Calculated properties

Mo4ZrSTe9 (Cm) by rVV10 -> electronic DOS in a window of about ±0.4 eV centered on the Fermi energy 0.414 states/eV per atom
CaSbS2F (P4/nmm, no. 129) by PET-MAD-S 1.6+D3(BJ) (machine-learned potential) (remark: without LO-TO splitting) -> maximum zone-center phonon frequency (no LO-TO splitting) 414 1/cm
FeCo2Zn intermetallic (Fm-3m, no. 225) by BEEF-vdW (remark: without LO-TO splitting) -> maximum zone-center phonon frequency (no LO-TO splitting) 258 1/cm
PdPbS (Pca21) by DFT (PBEsol) -> E_f -0.38 eV atom⁻¹
HgGeSe (Pmn2_1, no. 31) by r2SCAN meta-GGA (remark: doubtful: it relaxed to a cell whose proportions differ from the given one's by over 8%) -> average volume per atom 27.7 Å³/atom
CaSe2 (calcium selenide) (Pna2_1, no. 33) by DD-r2SCANH -> theoretical band gap E_g 2.38 eV
Be2GeSiAs4 (I-4, no. 82) by HSE06 hybrid DFT -> theoretical band gap E_g 1.28 eV
Au5Zn3 (P4/mmm), at 20 GPa by HSE06 hybrid DFT -> electronic DOS in a window of about ±0.2 eV centered on the Fermi energy 0.174 states/eV per atom
V2Sn3S6Se4 (P3m1), +3% uniaxial strain along [11-20] by r2SCAN+D3(BJ) -> lattice parameter a 3.594 Å, c 29.50 Å, density 4.768 g/cm3, mean nearest-neighbour distance 2.483 Å, minimum first-shell distance around Se 2.542 Å, maximum distance from Se to its first-shell neighbors 2.668 Å
tetragonal SrHfO3 (I4/mcm), +1.5% uniaxial strain along [110] by HSE06 hybrid DFT (remark: doubtful: two programs disagree under PBEsol) -> reciprocal of the direction-averaged inverse hole effective mass 2.049 mₑ
HoCsSe2 (holmium cesium selenide) (R-3m, no. 166) by r2SCAN+SOC -> reciprocal of the direction-averaged inverse hole effective mass 0.416 mₑ, maximum spin magnetic moment on a single atom 3.760 Bohr magnetons, magnitude of the largest atomic orbital magnetic moment 0.988 Bohr magnetons
CrVMoN3 (chromium vanadium molybdenum nitride) (P3m1, no. 156) by WC (remark: doubtful) -> magnetization M 0.20 μ_B/atom
Cs2NiBr5 (cesium nickel bromide) (P4/mmm, no. 123) by r2SCAN meta-GGA -> Voigt–Reuss–Hill shear modulus 7.42 GPa, Young's modulus E in the Hill approximation 18.40 GPa, maximum spin magnetic moment on a single atom 0.818 Bohr magnetons, Voigt-Reuss-Hill Poisson ratio ν_VRH 0.240, polycrystalline longitudinal sound velocity 2.321 km s⁻¹, S-wave velocity of the polycrystalline material 1.358 km s⁻¹
Ni2GeSi (Pmc21), -0.8% uniaxial strain along [100] by r2SCAN meta-GGA -> maximum distance from Ni to its first-shell neighbors 2.746 Å
Tl2HgSnS4 (C2) by M08-HX -> theoretical minimum direct energy gap 4.227 eV
C18H14O2S2 (P-1, no. 2) by SCC-DFTB+LJ (tight binding) (remark: doubtful) -> CBM effective mass 5.13 mₑ
Ba2Zn7Ga intermetallic (P-4m2, no. 115) by PET-OMat-S (machine-learned potential) -> average volume per atom 22.8 Å³/atom
Zr5Mo2 intermetallic (I4/mmm, no. 139), keeping the Nb5Mo2 lattice by HSE03 -> theoretical band gap E_g 0.00 eV
Ga4SSe5 (C2/m, no. 12) by PET-OMAD-S (machine-learned potential) -> average volume per atom 21.1 Å³/atom
Cu2HgSnSTe3 (Cm) by DFT (PBEsol) -> E_f -0.16 eV atom⁻¹
Zr5WZn2 intermetallic (I4/mmm, no. 139), biaxial ε_∥ = -3%, (110) plane by r2SCAN meta-GGA -> electronic DOS in a window of about ±0.2 eV centered on the Fermi energy 1.051 states/eV per atom, E_strain 2.876 meV atom⁻¹, mean in-plane normal stress in the tension-positive convention -1.168 GPa
TiRu5Al4 intermetallic (P4/mmm, no. 123), at p = 5 GPa by DFT (PBEsol) -> electronic DOS in a window of about ±0.2 eV centered on the Fermi energy 0.737 states/eV per atom
V4W intermetallic (R-3m, no. 166), at p = 4.5 GPa by DFT (PBEsol) -> average volume per atom 13.2 Å³/atom
HfSi4C4Sn (Cm, no. 8) by GAM -> average volume per atom 13.5 Å³/atom